Simulation summary

formula & case & method & remark & E(adsorbed products) − E(separated reactants) [eV] \\
\hline
clean Ru(0001) & reaction AlMe2(OiPr) → AlMe(OiPr)* + Me* (AlMe2(OiPr) = isopropoxodimethylaluminium) at a full inhibitor layer of aniline (bound by aniline → C6H6N* + ½ H2; 1.9 per nm²), less one molecule per cell,, cell footprint 1.57 nm² & optB88-vdW//r2SCAN+rVV10 & not checked against measurements & -2.20 \\